First-principles data

ωB97M-V//ωB97X-D3(BJ) gives the gas-phase dissociation Mo(acac)3 → Mo(acac)2 + acac (acac: acetylacetonato) (remark: not checked against measurements) a bond dissociation energy at 0 K of 4.08 eV.
r2SCAN-D4//ωB97X-D3(BJ) predicts that the gas-phase dissociation NiMe2(cod) → NiMe(cod) + CH3 (cod: 1,5-cyclooctadiene) (remark: not checked against measurements) has a bond dissociation energy at 0 K of 2.01 eV.
PBE0-D3(BJ)//ωB97X-D3(BJ) predicts that the gas-phase dissociation ScH(NEtMe)2 → ScH(NEtMe) + NEtMe (remark: not checked against measurements) has a bond dissociation energy at 0 K of 3.67 eV.
r2SCAN-D4//ωB97X-D3(BJ) gives the gas-phase dissociation NbCl4(NHtBu) → NbCl4 + NHtBu (remark: not checked against measurements) a bond dissociation energy at 0 K of 2.65 eV.